1. ZnInGaO₄ (indium gallium zinc oxide) (space group R3m), zirconium at the indium position, ordered structure, +1 charge state: HSE06 (remark: its small supercell probably lowers the symmetry) nearest-neighbor Zr–O distance (3 O atoms) 2.11 angstrom, k_stretch(Zr–O) for the 3 nearest O atoms 5.4 eV/Å², distance from Zr to each of its 4th through 6th closest O neighbors 2.16 angstrom, k_stretch(Zr–O) for the 4th–6th nearest O 2.8 eV/Å²
2. AlMe3 adsorbed on bare 4H-SiC(11-20), non-dissociative adsorption, θ = 0.93 nm⁻²: r²SCAN+rVV10 deformation energy of the surface 0.90 eV, adsorbate distortion energy 4.49 eV, interaction term of the adsorption energy, with adsorbate and surface in their deformed geometries -8.69 eV, nonlocal vdW term of the adsorption energy -0.46 eV
3. surface-hydroxylated α-Al₂O₃(0001) with bridge-bonded OH at an areal density of 15.3 nm⁻², band of the O-H stretch of hydrogen-bonded OH bonded to two Al (the lower in wavenumber of 2 such; one mode per cell) at the reacting site after the step O-H* + MoCl5 → O-MoCl4* + HCl, in-plane cell area of 1.4 nm²: PBEsol (remark: such values missed their lab check in r2SCAN+rVV10; the product may have lower forms) harmonic frequency ω 3386 1/cm
4. amorphous In-Ga-O with In:Ga = 3:1, O atom (of a hydroxyl; neighbours In at 2.19 Å (which has 6 O), In at 2.29 Å (6 O), In at 2.33 Å (6 O); H at 0.992 Å; 0.99 Å from the defect) at interstitial H (charge +1; as a hydroxyl; nearest metals In at 2.7 Å, In at 2.8 Å, In at 2.8 Å, In at 3.0 Å and In at 3.0 Å), spectrum broadened by 1 eV, photon energies calibrated using the experimental ZnO peak: r²SCAN with half a core hole (remark: such values missed their lab check; a learned potential made the glass; includes a lasting rearrangement of the glass) O K-edge absorption threshold (taken at a cross-section of 0.25 Mb) 532.54 eV, centroid energy of the O K-edge absorption spectrum between 528 and 548 eV 539.81 eV, 1st peak energy in O K-XANES (of 2 peaks) 534.5 eV, O K-edge absorption peak energy (2nd of 2 peaks) 540.1 eV
5. CH₃CC(a) → CH₃C(a) + C(a) on TiAl(110) (γ phase, Al-terminated): optB88-vdW//rev-vdW-DF2 (remark: not checked against measurements) reaction energy relative to isolated adsorbed species, without coadsorbate interactions 0.05 eV
6. trimethylsilylated amorphous SiO₂ (2.1 OSi(CH3)3 nm⁻², 2.1 OH nm⁻²), etch step (*O)3Si(OH) + HF(g) → (*O)3SiF + H2O(g) (HF replacing OH), Si site with initial Si-O bond lengths of 1.60, 1.61, 1.62 and 1.65 Å, cleavage of the 1.62 Å bond, 1.45 nm² surface cell: r²SCAN+rVV10 (remark: one patch of a glass that a learned potential made; one site of one small amorphous model) length of the newly formed Si–F bond in the product 1.58 angstrom
7. bare TiN(100) surface, HfCl4 adsorbed on a full inhibitor layer of bis(dimethylamino)dimethylsilane (bound by SiMe2(NMe2)2 → SiC4H12N* + C2H6N*; 1.1 per nm²), 1.78 nm² supercell, gas pressure 10 Pa: transition-state theory on rev-vdW-DF2//r²SCAN+rVV10 (remark: not checked against measurements; its electronic state is in doubt; with estimated vibrations) common logarithm of the fraction of sites occupied by the intact molecule at equilibrium at 250 °C, disregarding reactions 0.0
8. bare Cu(111), reaction CF3C2H4SH → C3H4F3S* + H* (by S-H scission), 0.88 nm² cell: RPBE//r²SCAN+rVV10 (remark: not checked against measurements) ΔE_rxn (separated reactants → adsorbed products, surface annealed) -0.22 eV
9. the aqueous oxidation of the Si-As bond of SiH2(OH)-AsH2 (a cluster model of arsenic-doped silicon) by peracetic acid, 3 further explicit waters, etchant at 1 mol/L, multistep oxidation: PBE0-D3(BJ)/SMD//B3LYP-D4 (remark: this method missed its lab check) Gibbs free energy of the product complex relative to the separated reactants at 25 °C -360.8 kJ/mol
10. Co(CO)₃(NO) on clean Mo(110), non-dissociative adsorption, θ = 0.89 nm⁻²: r²SCAN+rVV10 closest bonding distance of adsorbate Co to surface Mo 2.56 angstrom, closest bonding distance of adsorbate O to surface Mo 2.06 angstrom, closest bonding distance of adsorbate C to surface Mo 2.19 angstrom, closest bonding distance of adsorbate N to surface Mo 2.10 angstrom, largest change in Co-N bond length on adsorption 0.248 angstrom, largest change in N-O bond length on adsorption 0.211 angstrom
11. gaseous GeMe2(CF3), name: dimethyl(trifluoromethyl)germanium: PBE0-D3(BJ)//ωB97X-D3(BJ) (remark: not checked against measurements) VIE 8.28 eV, first adiabatic ionization energy 7.20 eV, VEA 1.16 eV, EA (adiabatic) 1.92 eV, anion VDE 2.53 eV
12. chlorine substituting for oxygen in amorphous indium gallium zinc oxide (In:Ga:Zn = 5:1:6), at an O site with original bond lengths of 1.90 and 1.93 Å (Zn–O) and 2.09 Å (In–O): HSE06 (relaxed in HSE06) (remark: a learned potential made the glass; not checked against measurements; one site in one model; the ion has left its site, so it's more like an interstitial near a neutral vacancy; includes a lasting rearrangement of the glass) Ec − ε(+/-) -1.12 eV
13. silicon dangling bond back-bonded to one silicon and two germanium atoms near the interface of HfO₂/SiO₂ on Si₀.₇₅Ge₀.₂₅(001) biaxially strained to match silicon, 0.6 Å into the Si0.75Ge0.25 from interface 4, the lower (001) face of Si0.75Ge0.25 against SiO2, total charge 0, reaction: Si-H + HF → Si-F + H2: HISS + transition-state theory with a kT/h prefactor (remark: one path at one site in one model; the products have a lower arrangement; not checked against measurements) zero-point-corrected log10 of the reverse reaction rate in s⁻¹ at 125 °C -13.2, zero-point-corrected log10 of the reverse reaction rate in s⁻¹ at 400 °C -2.3
14. a 6-atom Ru cluster on monolayer WSe2, lowest form found, unreacted with the surface: r²SCAN+rVV10 (remark: this method missed its lab check; its magnetic state differs between methods) cluster binding energy per atom vs. separated adatoms on the surface (positive = bound) 1.63 eV, detachment energy of one atom to an isolated adatom 2.58 eV, excess energy per atom relative to the bulk metal 2.87 eV, E_bind per atom, free-atom reference (positive = stable) 3.80 eV, E_3 + E_3 − EN (adsorbed clusters, N the total number of atoms) 4.78 eV
15. clean NiSi(010) surface (indexed in Pnma with b as the shortest axis), O atom (bonded to H and C, and to Si of the surface) of intact adsorbed MeOH, coverage 0.89 × 10¹⁴ cm⁻²: r²SCAN ΔSCF on r²SCAN+rVV10 geometries (remark: its lab check passed, but had no case like this; the thin slab distorts; the surface is metastable, as it has a lower form) O 1s binding energy (referenced to the Fermi level, calibrated to one measured line) 534.08 eV
16. amorphous In-Ga-Zn oxide (In:Ga:Zn = 5:1:3), O atom (bonded to 3 In; 3.55 Å from the defect) at an O vacancy (charge 0; the missing O was bonded to 3 In and 1 Zn; nearest metals In at 1.7 Å, In at 1.9 Å, Zn at 2.2 Å, In at 2.7 Å and In at 3.5 Å): r2SCAN (remark: such values missed their lab check; a learned potential made the glass) NQCC C_Q for ¹⁷O 4.20 MHz, EFG tensor asymmetry 0.47
17. Sn (tin) (space group I4₁/amd), slip on (110) with slip vector [001]: r2SCAN slip vector magnitude 3.188 angstrom
18. Ta(CH₃OH)N* on the N-terminated ε-TaN(101̄1) surface: r²SCAN+rVV10//rev-vdW-DF2 (remark: the same calculation in rev-vdW-DF2 missed its lab check) formation energy referenced to solid Ta and gas-phase CH₄, H₂O, NH₃ and H₂ -0.62 eV
19. gaseous Ir(CO)(PF3)⁺, singlet, cation of: carbonyl(trifluorophosphine)iridium: ωB97X-D3(BJ) Ir–C distance 1.824 angstrom, Ir–P distance 2.127 angstrom, angle subtended at Ir by C and P 88 deg
20. F2 adsorbed on bare CoSi2(111), ending in a Si-Co-Si trilayer, coverage 0.91 per nm², reacted: split into 2 × F (on Si), 1 F-F bond opened: RPBE closest bonding distance of adsorbate F to surface Si 1.63 angstrom
21. gaseous CH3OCH2CH2O: ωB97M-V//ωB97X-D3(BJ) (remark: not checked against measurements) adiabatic ionization energy (cation is a weakly bound complex of fragments) 5.69 eV
22. W (tungsten) (space group Im3̄m), Ti substituting for W at the unstable stacking fault for 1/2[11̄1] slip on (110): PBEsol on r²SCAN geometries (remark: not checked against measurements) E_seg at the site nearest the fault plane, negative for binding 0.054 eV
23. gas-phase dissociative ionization e⁻ + ZrCl3(StBu) → ZrCl2(StBu) + Cl⁺ + 2 e⁻: r²SCAN-D4//ωB97X-D3(BJ) (remark: not checked against measurements) thermodynamic energy threshold E_thr at 0 K 18.11 eV
24. amorphous In2O3, In atom (bonded to 5 O; 3.90 Å from the defect) at interstitial H (charge -1; as H on metal; nearest metals In at 1.9 Å, In at 2.0 Å, In at 2.9 Å, In at 3.1 Å and In at 3.1 Å): r2SCAN (remark: such values missed their lab check, which had only other elements; a learned potential made the glass; usually not the lowest form at this charge; the sign means little, as η is near 1) ¹¹⁵In quadrupolar coupling constant C_Q -123 MHz, EFG tensor asymmetry 0.98